[rev-vdW-DF2] CH2C(CH2)O/Cu(111): shortest bond from adsorbate C to surface Cu = 2.08 Å, shortest bond from adsorbate O to surface Cu = 2.05 Å, longest C-H bond length within the adsorbate = 1.10 Å, longest C-C bond length within the adsorbate = 1.46 Å, C-O bond length within the adsorbate = 1.33 Å